Simulation summary

rhombohedral Sr3Rh2O6 [R-3c, No. 167] | r2SCAN meta-GGA (remark: without LO-TO splitting) | ω_max(Γ) 603 cm-1
cubic Pd3TlH [Pm-3m, No. 221] | r2SCAN+SOC (remark: The undoped crystal's own electrons and holes change the coefficient by 10 μV/K or more up to 10²¹ per cm³ at 300 K, up to 10²¹ at 600 K and up to 10²¹ at 900 K, and the second set's often at heavier doping and lower temperature too. Those values hang on the overlap, and on giving electrons and holes the same relaxation time. r2SCAN can close a real gap. HSE06 gives these bands no gap) | S (undoped, 300 K) 9 μV K⁻¹ | S (undoped, 600 K) 17 μV K⁻¹ | S (undoped, 900 K) 23 μV K⁻¹
monoclinic Ba3Si2As4 [C2/c, No. 15] | r2SCAN+rVV10 | phonon free energy Fph(50 K) 29 meV/atom | phonon free energy Fph(100 K) 23 meV/atom | phonon free energy Fph(200 K) 0.0 meV/atom | phonon free energy Fph(298 K) -35 meV/atom | phonon free energy Fph(600 K) -182 meV/atom | phonon free energy Fph(1000 K) -437 meV/atom
hexagonal La3AgGeS7 [P63, No. 173], at 600 K | r2SCAN meta-GGA | median mean free path of heat carriers 12 nm | κ-weighted median phonon speed 2.3 km s⁻¹ | median relaxation time of heat-carrying phonons 6.0 ps
monoclinic Ag2Nb4O11 [Cc, No. 9] | r2SCAN meta-GGA | largest linear electro-optic coefficient 76.3 pm/V | max. electro-optic FOM (n³r) 1212 pm/V | max. EO figure of merit n³r/εr (εr parallel to the field) 9.45 pm/V
4H-tin(IV) selenide | r2SCAN+rVV10 | formation enthalpy -0.44 eV per atom [experiment: SnSe2 (P-3m1): formation enthalpy = -121.34 kJ/mol, or -0.41919 eV/atom]
SrAg2O4 [I41/a], electrons | HSE06+SOC | maximum power factor divided by relaxation time at 300 K 7.3 ×10¹⁰ W/(m K² s) | maximum power factor divided by relaxation time at 600 K 16 ×10¹⁰ W/(m K² s) | maximum power factor divided by relaxation time at 900 K 21 ×10¹⁰ W/(m K² s)
orthorhombic Ca4PtGa3 [Pmm2, No. 25] | r2SCAN meta-GGA | superconducting Tc (mu* = 0.10) 0.42 K | superconducting Tc (mu* = 0.16) 0.00 K
Mn4GeSe8 [F-43m] | r2SCAN meta-GGA (remark: without LO-TO splitting) | ω_max(Γ) 252 cm-1
tetragonal AgHg2GaS4 [I-42m, No. 121] | r2SCAN meta-GGA | highest longitudinal piezoelectric constant e 0.69 C m⁻² | max. longitudinal piezo coefficient d 14.6 pC/N | largest shear piezoelectric strain coefficient 31.9 pC/N | absolute value of the hydrostatic piezoelectric modulus dh 0.0 pC/N | maximum longitudinal g coefficient 85.5 mV m/N | maximum thickness-mode electromechanical coupling coefficient k_t² 3.1 %
tetragonal La4310 | r2SCAN+U (remark: has imaginary modes; may be too low, without LO-TO splitting) | phonon cutoff frequency 660 cm-1
orthorhombic NaGe2N3 [Cmc21, No. 36], at 300 K | r2SCAN meta-GGA | lattice contribution to the thermal conductivity along a within one grain of size 100 nm 10 W/m·K | b-axis lattice thermal conductivity of a single 100 nm grain 13 W/m·K | intragranular κ_lat along the c axis (grain size 100 nm) 15 W/m·K